Computed values

## isolated slab with 6 metal-atom layers built from bulk non-polar Pbcn Hf₀.₅Zr₀.₅O₂ in the (100) orientation, indices based on a 4.9 × 5.7 × 5.2 Å unit cell, layered Hf/Zr ordering, bare surfaces
HSE06 on r2SCAN+rVV10 geometries results
remark: this method missed its lab check; the k-mesh can miss a band edge
ionization energy from the bulk VBM averaged over both surfaces: 8.68 eV

## slab model of the orthorhombic Pca21 ZrO₂ (001) surface (free-standing, 12 cation layers), polar direction c, 27 Å² surface cell with 1 H⁺ attached to the negative face and 1 OH⁻ to the positive face
r2SCAN+rVV10 results
remark: not checked against measurements; sensitive to the arrangement of H; the k-mesh can miss a band edge
ionisation potential at the positive polar surface: 6.81 eV
ionization energy of the negative polar surface: 6.44 eV
electron affinity of the positive polar surface: 2.78 eV
electron affinity χ of the negatively poled surface: 2.42 eV
calculated energy gap (counting any surface states): 4.02 eV

## M-phase (P21/c) HfO₂ (011) film with 16 layers of metal ions and vacuum on both sides, without adsorbed species
r2SCAN+rVV10 results
remark: not checked against measurements; the k-mesh can miss a band edge
average ionization potential of the two surfaces: 6.34 eV
average electron affinity (EA) of the top and bottom surfaces: 1.85 eV
calculated energy gap (counting any surface states): 4.49 eV